## AsGaSi in Cmc21, (100) facet
r2SCAN+rVV10 results
E_vac − E_VBM: 5.05 eV

## Cu3ZnGa2Si5AsP12 in P1
r2SCAN results
cell volume per atom: 18.4 A^3/atom